Computed values

Calculations on the (01-11) CaSn2S2 surface (P-3m1, no. 164) with r2SCAN+rVV10 yield a surface energy of 0.47 J/m².

Calculations on U4PdGa12 (Im-3m, no. 229) with r2SCAN yield a bulk modulus of 95 GPa.

Calculations on CdIr2Se4 (P-3m1, no. 164) with r2SCAN yield a shear modulus of 19 GPa and a Young's modulus of 52 GPa.

With r2SCAN+rVV10, we obtain for MgBeSe2 (P3m1) a net moment of 0.00 μB per atom.